Simulation summary

We ran r2SCAN+rVV10 with HSE06 band edges on BaTiO<sub>3</sub>(100) (P4mm) covered by LiI(110) (Fm-3m) and found that its valence band offset ΔE<sub>v</sub> (positive if lower in BaTiO<sub>3</sub>) is 2.64 eV and its conduction band offset ΔE<sub>c</sub> (positive if lower in BaTiO<sub>3</sub>) is 4.32 eV. We ran r2SCAN+rVV10 with HSE06 band edges on Pm-3m KMgF3(100) on P4/nmm LaOF(001) and found that its valence band offset ΔE<sub>v</sub> (positive if lower in LaOF) is -3.55 eV and its conduction band offset ΔE<sub>c</sub> (positive if lower in LaOF) is -0.147 eV. When GaN(110) (F-43m) covered by LiBr(110) (Fm-3m) is calculated with r2SCAN+rVV10 with HSE06 band edges, the valence band offset ΔE<sub>v</sub> (positive if lower in GaN) is -1.09 eV and the conduction band offset ΔE<sub>c</sub> (positive if lower in GaN) is 2.03 eV. When CsPbBr<sub>3</sub>(010) (Pnma) covered by GaAs(110) (F-43m) is calculated with r2SCAN+rVV10 with HSE06 band edges, the valence band offset ΔE<sub>v</sub> (positive if lower in CsPbBr<sub>3</sub>) is 0.786 eV and the conduction band offset ΔE<sub>c</sub> (positive if lower in CsPbBr<sub>3</sub>) is 0.425 eV. We ran r2SCAN+rVV10 with HSE06 band edges on Fm-3m AgBr(100) on Pm-3m BaSnO3(100), fit 2 and found that its valence band offset ΔE<sub>v</sub> (positive if lower in BaSnO<sub>3</sub>) is 2.06 eV and its conduction band offset ΔE<sub>c</sub> (positive if lower in BaSnO<sub>3</sub>) is 1.42 eV. We ran r2SCAN+rVV10 with HSE06 band edges on SrZnO<sub>2</sub>(101) (Pnma) covered by RbCl(100) (Fm-3m) and found that its valence band offset ΔE<sub>v</sub> (positive if lower in SrZnO<sub>2</sub>) is -1.81 eV and its conduction band offset ΔE<sub>c</sub> (positive if lower in SrZnO<sub>2</sub>) is 0.628 eV. We ran r2SCAN+rVV10 with HSE06 band edges on GaP(100) (F-43m) covered by Sr<sub>2</sub>ZnN<sub>2</sub>(001) (I4/mmm) and found that its valence band offset ΔE<sub>v</sub> (positive if lower in GaP) is 0.0529 eV and its conduction band offset ΔE<sub>c</sub> (positive if lower in GaP) is -0.539 eV. We ran r2SCAN+rVV10 with HSE06 band edges on Fm-3m BaF2(110) on Pnma LaGaO3(001) and found that its valence band offset ΔE<sub>v</sub> (positive if lower in LaGaO<sub>3</sub>) is -2.85 eV and its conduction band offset ΔE<sub>c</sub> (positive if lower in LaGaO<sub>3</sub>) is 0.484 eV. When HfZrO<sub>4</sub>(001) (P-1) [baddeleyite (001)] covered by NaF(100) (Fm-3m) is calculated with r2SCAN+rVV10 with HSE06 band edges, the valence band offset ΔE<sub>v</sub> (positive if lower in HfZrO<sub>4</sub>) is -2.42 eV and the conduction band offset ΔE<sub>c</sub> (positive if lower in HfZrO<sub>4</sub>) is 1.04 eV. We ran r2SCAN+rVV10 with HSE06 band edges on Hf<sub>2</sub>N<sub>2</sub>S(0001) (P-3m1) covered by MgCl<sub>2</sub>(0001) (P-3m1) and found that its valence band offset ΔE<sub>v</sub> (positive if lower in Hf<sub>2</sub>N<sub>2</sub>S) is -3.87 eV and its conduction band offset ΔE<sub>c</sub> (positive if lower in Hf<sub>2</sub>N<sub>2</sub>S) is 1.38 eV. We ran r2SCAN+rVV10 with HSE06 band edges on Fm-3m MgS(100) on Pnma Ca2GeO4(100) and found that its valence band offset ΔE<sub>v</sub> (positive if lower in Ca<sub>2</sub>GeO<sub>4</sub>) is 1.79 eV and its conduction band offset ΔE<sub>c</sub> (positive if lower in Ca<sub>2</sub>GeO<sub>4</sub>) is 0.168 eV. When R-3m CdCl2(0001) on Fd-3m Si(111), fit 2 is calculated with r2SCAN+rVV10 with HSE06 band edges, the valence band offset ΔE<sub>v</sub> (positive if lower in Si) is -3.73 eV and the conduction band offset ΔE<sub>c</sub> (positive if lower in Si) is 0.0120 eV. We ran r2SCAN+rVV10 with HSE06 band edges on InSe(0001) (P6<sub>3</sub>/mmc) covered by LaAlO<sub>3</sub>(0001) (R-3c) and found that its valence band offset ΔE<sub>v</sub> (positive if lower in InSe) is -1.46 eV and its conduction band offset ΔE<sub>c</sub> (positive if lower in InSe) is 2.66 eV. When SiB<sub>3</sub>(100) (Imma) covered by CdSe(110) (F-43m), fit 2 is calculated with r2SCAN+rVV10 with HSE06 band edges, the valence band offset ΔE<sub>v</sub> (positive if lower in SiB<sub>3</sub>) is 0.102 eV and the conduction band offset ΔE<sub>c</sub> (positive if lower in SiB<sub>3</sub>) is -0.697 eV. When ScVO<sub>4</sub>(110) (I4<sub>1</sub>/amd) covered by AlN(10-10) (P6<sub>3</sub>mc) is calculated with r2SCAN+rVV10 with HSE06 band edges, the valence band offset ΔE<sub>v</sub> (positive if lower in ScVO<sub>4</sub>) is 1.37 eV and the conduction band offset ΔE<sub>c</sub> (positive if lower in ScVO<sub>4</sub>) is 2.87 eV. We ran r2SCAN+rVV10 with HSE06 band edges on Pnma YAlO3(001) on F-43m ZnS(110) and found that its valence band offset ΔE<sub>v</sub> (positive if lower in ZnS) is -1.98 eV and its conduction band offset ΔE<sub>c</sub> (positive if lower in ZnS) is 1.97 eV. When Mg<sub>2</sub>Si(110) (Fm-3m) covered by SrSe(100) (Fm-3m) is calculated with r2SCAN+rVV10 with HSE06 band edges, the valence band offset ΔE<sub>v</sub> (positive if lower in Mg<sub>2</sub>Si) is -2.31 eV and the conduction band offset ΔE<sub>c</sub> (positive if lower in Mg<sub>2</sub>Si) is 0.0874 eV. When Li<sub>2</sub>O(111) (Fm-3m) covered by CuGaSe<sub>2</sub>(101) (I-42d) is calculated with r2SCAN+rVV10 with HSE06 band edges, the valence band offset ΔE<sub>v</sub> (positive if lower in Li<sub>2</sub>O) is 1.50 eV and the conduction band offset ΔE<sub>c</sub> (positive if lower in Li<sub>2</sub>O) is -3.80 eV. When Pnma Sr2Si(100) on I41/a BaAu2O4(110) is calculated with r2SCAN+rVV10 with HSE06 band edges, the valence band offset ΔE<sub>v</sub> (positive if lower in BaAu<sub>2</sub>O<sub>4</sub>) is 2.08 eV and the conduction band offset ΔE<sub>c</sub> (positive if lower in BaAu<sub>2</sub>O<sub>4</sub>) is -0.137 eV. When FeP<sub>2</sub>(010) (Pnnm) covered by GaN(10-10) (P6<sub>3</sub>mc) is calculated with r2SCAN+rVV10 with HSE06 band edges, the valence band offset ΔE<sub>v</sub> (positive if lower in FeP<sub>2</sub>) is -1.21 eV and the conduction band offset ΔE<sub>c</sub> (positive if lower in FeP<sub>2</sub>) is 0.372 eV. We ran r2SCAN+rVV10 with HSE06 band edges on SbI<sub>3</sub>(0001) (R-3) covered by SnS<sub>2</sub>(0001) (P-3m1), fit 2 and found that its valence band offset ΔE<sub>v</sub> (positive if lower in SbI<sub>3</sub>) is -0.921 eV and its conduction band offset ΔE<sub>c</sub> (positive if lower in SbI<sub>3</sub>) is -0.827 eV. When Cu<sub>3</sub>VSe<sub>4</sub>(100) (P-43m) covered by LiF(100) (Fm-3m) is calculated with r2SCAN+rVV10 with HSE06 band edges, the valence band offset ΔE<sub>v</sub> (positive if lower in Cu<sub>3</sub>VSe<sub>4</sub>) is -4.81 eV and the conduction band offset ΔE<sub>c</sub> (positive if lower in Cu<sub>3</sub>VSe<sub>4</sub>) is 5.34 eV. We ran r2SCAN+rVV10 with HSE06 band edges on AgGaS<sub>2</sub>(110) (I-42d) covered by MgSiAs<sub>2</sub>(110) (I-42d) and found that its valence band offset ΔE<sub>v</sub> (positive if lower in AgGaS<sub>2</sub>) is 0.799 eV and its conduction band offset ΔE<sub>c</sub> (positive if lower in AgGaS<sub>2</sub>) is 0.285 eV. When Al<sub>2</sub>O<sub>3</sub>(01-12) (R-3c) covered by ZnV<sub>2</sub>O<sub>6</sub>(001) (C2/m) is calculated with r2SCAN+rVV10 with HSE06 band edges, the valence band offset ΔE<sub>v</sub> (positive if lower in Al<sub>2</sub>O<sub>3</sub>) is -0.194 eV and the conduction band offset ΔE<sub>c</sub> (positive if lower in Al<sub>2</sub>O<sub>3</sub>) is -4.81 eV.